First-principles data

| Compound | Symmetry | System | Theory | Remark | ΔE relative to the R3 configuration [meV atom⁻¹] |
|---|---|---|---|---|---|
| HfTiSnS6 | R-3, no. 148 | 100% unlike-species pairs, R-3 ordering | HSE06+D3 | - | 0.103 |
| ScIn3S6 | R32 | R32 order with 38% unlike pairs | TM | doubtful: it includes the strain energy of another functional's geometry | -0.364 |
| SiGeSb2Se6 | R-3, no. 148 | 0% unlike-species pairs, R-3 ordering | revPBE0 | doubtful: it includes the strain energy of another functional's geometry | 1.756 |
| Li2SiWO6 | R-3, no. 148 | 100% unlike-species pairs, R-3 ordering | DFT (LDA) | doubtful: it includes the strain energy of another functional's geometry | 4.710 |
| TiZrSnS6 | R-3, no. 148 | 0% unlike-species pairs, R-3 ordering | DFT-HSE06 | doubtful: it includes the strain energy of another functional's geometry | -16.70 |
| Ge2AlTaO6 | R-3, no. 148 | 100% unlike-species pairs, R-3 ordering | r2SCAN+rVV10 | doubtful: it includes the strain energy of another functional's geometry | 0.100 |